Computed values

crystal	space group	theory	remark	result
Au3Ba2Ge4Zn	P-4m2	r²SCAN	metallic, and in good metals electrons carry most of the heat	Pugh's ductility index (B/G) 2.34; longitudinal sound velocity 3.54 km/s; transverse sound velocity 1.85 km/s; mean sound speed 2.07 km/s; Debye temperature 218 K; glass limit of κ_lat 0.51 W m⁻¹ K⁻¹
RhIrZnSi	F-43m	r²SCAN	-	rigidity modulus 62.3 GPa; modulus of elasticity 173 GPa; transverse contraction ratio 0.39; density ρ 12.5 g/cm³; bulk modulus B 251 GPa; universal anisotropy index A^U 0.41